Computed values

formula	space group	system	functional	remark	result
reaction HfCpCl3* → Hf(cyclo[CCHCHCHCH])Cl3* + H* on Hf/N-terminated HfN(100)	-	-	rev-vdW-DF2	-	TS C···H distance (bond cleavage) 1.57 Å; magnitude of the imaginary frequency at the transition state in the rigid-slab approximation 1065 cm-1; q_Bader(ads) at the TS -1.36 e; ΔZPE‡ (forward) -0.17 eV
SiGe (F-43m) with S on 6.25% of the Ge sites (1.5×10²¹ cm⁻³)	-	ordered alloy, periodic array of neutral dopants, at the undoped r2SCAN lattice, no spin-orbit coupling	r2SCAN	not checked against measurements; its carriers are neither clearly free nor bound	conduction valley offset ΔEL from the band edge (undoped host) 0.421 eV
reaction AlH3(N(CH3)3)* → AlH2(N(CH3)3)* + H* on Mo(110) precovered with 2.3 (Cp) per nm²	-	1.75 nm² surface supercell	rev-vdW-DF2	this method missed its lab check on clean surfaces' barriers; it may split as it lands	intrinsic activation energy of the surface step, from the adsorbed reactant 0.12 eV
aqueous conversion of [Hf(C3H2O4)(OH)(H2O)5]⁺ (square antiprismatic, singlet, ligand bound by 2 carboxyl O) to [Hf(C3H2O4)(OH)(H2O)3]⁺ (octahedral, singlet, ligand bound by 2 carboxyl O)	-	balanced by liquid water; ligand, in any protonation state: malonate	LC-ωPBE-D3(BJ)/SMD//B3LYP-D4 with no outer waters	not checked against measurements	standard ΔG at 25 °C -22.5 kJ mol⁻¹
amorphous oxide of In and Zn in the atomic ratio 1:3	-	In atom (bonded to 5 O; to 6 O without the defect; 3.61 Å from the defect) at an O vacancy with one H 3.5 Å away (charge -1; as H on metal; the missing O was bonded to 1 In and 3 Zn; the metals nearest to the vacant site are Zn at 1.5 Å, Zn at 2.0 Å, Zn at 2.1 Å, In at 2.1 Å and In at 3.5 Å)	r2SCAN	not checked against measurements; a learned potential made the glass; it may ionize in a larger cell; metals trap two of the electrons, and in HSE06 such forms are almost never as stable as charge +1; without the cell's charged background, about 0.2 eV higher per unit of positive charge; with the core hole its sign may differ	In 1s XPS binding energy shift (initial-state approximation) referenced to the mean of all In sites in the defect-free film -0.29 eV; initial-state In 1s core-level binding energy shift relative to the same atom in the defect-free structure 0.10 eV
dissociation of adsorbed SiHBr₃ into adsorbed SiHBr₂ and Br on Si/Ti-terminated C54 TiSi₂(131) (a < b < c setting)	-	-	harmonic transition-state theory on r²SCAN+rVV10//rev-vdW-DF2	the same calculation in rev-vdW-DF2 missed its lab check on barriers; it probably has a faster way to split; further bonds break past the saddle	log10(kf/s⁻¹) at 200 °C 11.4; log10(kf/s⁻¹) at 300 °C 11.7; log10(kf/s⁻¹) at 400 °C 11.9; log10 of the reverse reaction rate per site in s⁻¹ at unit coverages and 300 °C -8.9; log10 of the reaction probability per gas-surface collision at 300 °C 0.0
atomic I coadsorbed with a pre-existing Ta adlayer (17.7 atoms nm⁻²) on Si-terminated TaSi₂(10-12)	-	1.53 nm² surface supercell	rev-vdW-DF2	this method missed its lab check on clean surfaces; the surface itself rearranges; the layer has a lower arrangement that the search missed	E_ads (negative if bound) -4.22 eV
OH/H-terminated AlN(10-10) (one OH on each surface Al, one H on each surface N)	-	gain peak (mostly the antisymmetric C-H stretch of CH3 bonded to Si) in the infrared difference spectrum (after less before, reacting groups only, field normal to the surface, 20 cm-1 line width) of the step O-H* + SiMe3(NMe2) → O-SiMe3* + HNMe2, 0.9 nm² supercell	r²SCAN+rVV10	not checked against measurements; the product may have lower forms	IR intensity gained per cell (single-line equivalent at equal height) 18 km/mol
t-ZrO₂:Sc (P42/nmc) with 12.5% Sc on the cation sublattice and 3.12% charge-compensating V_O on the O sublattice	-	epitaxially strained to the (001) plane of the polar phase at 0% biaxial strain, in its own lowest-energy orientation, single Zr₂₈Sc₄O₆₂ SQS	r²SCAN+rVV10	not checked against measurements	shortest cell edge in the pseudocubic setting 5.064 Å; intermediate pseudo-cubic cell parameter 5.073 Å; longest pseudocubic lattice parameter 5.232 Å
reaction Ru(CH2CHCH2)2(cod)(g) + 4 chd(g) → Ru(s) + 4 cyclo[CH2CH2CH2CH2CHCH](g) + 7/3 C6H6(g)	-	chd: 1,3-cyclohexadiene, cod: 1,5-cyclooctadiene	r²SCAN+rVV10//rev-vdW-DF2	this method missed its lab check, putting depositions too far uphill	ΔE_elec of reaction -5.22 eV; reaction free energy at 200 °C with each gas at 1 bar -6.06 eV; reaction free energy at 300 °C with each gas at 1 bar -6.24 eV; reaction free energy at 400 °C with each gas at 1 bar -6.42 eV
zinc blende ZnS	F-43m	migration of the He interstitial, path: the lowest for long-range travel, charge 0	HSE06	not checked against measurements	lowest principal value of the migration dipole tensor, P_saddle − ⟨P_ground⟩ with the ground state averaged over its orientations (positive when it dilates the lattice) -2.0 eV; middle eigenvalue of ΔP = P_saddle − ⟨P_ground state⟩, with ⟨ ⟩ the average over orientations (positive for lattice expansion) 2.8 eV; maximum eigenvalue of the elastic dipole difference P_saddle − ⟨Pgs⟩, with ⟨ ⟩ the average over orientations (positive = expansive) 2.8 eV
amorphous oxide of In and Ga in the atomic ratio 1:5	-	O atom (bonded to 1 In and 2 Ga; 2.67 Å from the defect) at interstitial H (charge +1; as a hydroxyl; nearest metals Ga at 2.2 Å, Ga at 2.5 Å, In at 2.6 Å, Ga at 2.8 Å and Ga at 3.0 Å)	r2SCAN	not checked against measurements; a learned potential made the glass; without the cell's charged background, about 0.2 eV higher per unit of positive charge; with the core hole its sign may differ	O 1s XPS binding energy shift (initial-state approximation) referenced to the mean of all O sites in the defect-free film 0.06 eV; initial-state O 1s core-level binding energy shift relative to the same atom in the defect-free structure 0.09 eV
amorphous oxide of In and Zn in the atomic ratio 1:2	-	O atom (bonded to 2 In and 3 Zn at 2.00 to 2.49 Å), undefected host, quenched structure no. 3	r2SCAN	such values missed their lab check; a learned potential made the glass	¹⁷O quadrupole coupling C_Q (eQV_zz/h) 3.15 MHz; EFG asymmetry parameter η 0.30
HfO2/nitrided SiO2 on Si(001)	-	added F atom (bonded to 1 Si at 1.60 Å; 0.9 Å into the amorphous SiO2 from the Si/SiO2 interface at the channel's lower face) at a Si dangling bond (backed by two Si and one O) with added F (charge 0; 0.2 Å into the amorphous SiO2 from the Si/SiO2 interface at the channel's lower face) in a stack	PBEsol ΔSCF on HSE06 geometries	atoms' shifts narrowly missed their lab check; one small model of the interface	F 1s BE (vs. Si VBM, calibrated to one measured peak) 685.76 eV
amorphous In-Ga oxide (In:Ga = 1:1)	-	In atom (bonded to 5 O; 2.58 Å from the defect) at interstitial H (charge -1; as a hydroxyl; nearest metals Ga at 2.3 Å, Ga at 2.6 Å, In at 2.6 Å, Ga at 2.7 Å and In at 2.7 Å)	r2SCAN	not checked against measurements; a learned potential made the glass; metals trap two of the electrons, and in HSE06 such forms are almost never as stable as charge +1; includes a lasting rearrangement of the glass; without the cell's charged background, about 0.2 eV higher per unit of positive charge; with the core hole its sign may differ	In 1s XPS binding energy shift (initial-state approximation) referenced to the mean of all In sites in the defect-free film -0.06 eV; initial-state In 1s core-level binding energy shift relative to the same atom in the defect-free structure -0.22 eV
GaP	F-43m	Mg on Ga's site at the P core of the Lomer edge dislocation, Burgers vector 1/2⟨110⟩, line along ⟨110⟩, glide plane (001), core structure: 5/7 ring, one defect per 15.4 Å of line	r2SCAN	the crystal between the cell's cores is strongly sheared	nearest-neighbour distance of Mg in the bulk, charge state -1 2.46 Å; Löwdin atomic charge on Mg in the bulk (q = -1) 1.44 e
amorphous Si3N4 with 4.3 NH2 and 4.3 NH per nm²	-	band of the scissor of NH2 bonded to Si (mixed with the scissor of NH2 bonded to Hf and Si; 3 modes per cell) at the reacting site after the step N-H* + HfCl4 → N-HfCl3* + HCl, 1.2 nm² cell	PBEsol	such values missed their lab check in r2SCAN+rVV10; one small patch, and a learned potential made the glass; the product may have lower forms	intensity-weighted mean harmonic frequency 1461 cm-1
orthorhombic molybdenum hemicarbide (Mo₂C)	Pbcn	Ir interstitial (Irᵢ)	optB86b-vdW on r²SCAN geometries	not checked against measurements; a lower, disordered structure isn't counted	E_sol(Ir) vs. bulk Ir 5.46 eV
isolated slab of 6 cation layers cleaved from bulk rutile TiO₂ (P42/mnm) along the (110) plane	-	2×1 cell with bare faces: 2 Gd substituted for Ti, 1 V_O, 38 Å² cell, dopant layer = 2nd cation layer from the surface	r²SCAN+rVV10	not checked against measurements	solution energy (taking up bixbyite Gd2O3 and giving off rutile TiO2) 0.586 eV per Gd; change in the vacuum level difference across the slab relative to the undoped slab (surface closer to the dopants minus surface farther away) 0.28 eV
gas-phase protolysis Ni(CH2CHCH2)Cp + HBr → NiCpBr + CH3CHCH2	-	-	ωB97M-V//ωB97X-D3(BJ)	this method missed its lab check on activation energies	transition-state enthalpy relative to the separated reactants at 298 K for the triplet pathway 62.6 kJ mol⁻¹
reaction Si2H6* → 2 SiH3* on Ru/Si-terminated CsCl-type RuSi(110) precovered with 2.1 tmm per nm²	-	0.97 nm² cell, tmm: trimethylenemethane	r²SCAN+rVV10//rev-vdW-DF2	the same calculation in rev-vdW-DF2 missed its lab check on clean surfaces' barriers; an adsorbate has partly split; it may split as it lands	intrinsic activation energy of the surface step, from the adsorbed reactant 0.98 eV
single Sc atom on freestanding graphene with a divacancy reconstructed into three pentagons and three heptagons	-	-	rev-vdW-DF2 on r²SCAN+rVV10 geometries	the same calculation in r2SCAN+rVV10 missed its lab check	E_ads at the most favorable site, referenced to the isolated atom, positive for binding 3.65 eV; ΔETS for atom permeation, referenced to the gas-phase atom 1.37 eV; ΔE at the most stable site, relative to an adatom on the defect-free sheet -2.10 eV; energy change from an adatom on the pristine sheet to the transition state for crossing the sheet 2.92 eV
I-substituted β-Ga₂O₃ (C2/m, I on O sites, I/(I+O) = 5.56 at.%, 3.2×10²¹ cm⁻³)	-	periodic array of neutral dopants, site next to 3 Ga (1 tetrahedral), undoped r2SCAN lattice, no SOC	TASK on r²SCAN geometries	the same calculation in HSE06 missed its lab check	calculated bandgap shift of the undoped host with the same number of added electrons and a uniform compensating background -0.112 eV; shift of the absorption edge to higher energy in the dopant-free host with the same number of extra electrons in jellium 1.733 eV; electron effective mass from the plasma frequency (undoped host in jellium, same n) 0.593 m_e; unscreened Drude plasma energy with the dopants replaced by jellium at the same free-electron density 2.72 eV
4H-SiC	P63mc	Cl on C's site next to interstitial F, 4H polytype, charge +1, spin 1/2, on the hexagonal site of C, about C1 symmetry, nucleus: Si with 4 C at 1.87 to 1.91 Å, 3.13 Å from the atom with the most spin	r²SCAN on HSE06 geometries	the isotropic part lacks core polarization	²⁹Si a_iso -30.1 MHz; ²⁹Si dipolar hyperfine coupling T (A∥ = a_iso + 2T) -2.11 MHz